Computed values

HSE06 predicts that a neutral vacant selenium site ($\mathrm{Va_{Se}}$) (site 3 of 4) in SnGeSi$_{2}$Se$_{8}$ (space group C2) (relative to the pure elements, supercell of 48 atoms) has an E$_{form}$ of 1.68 eV.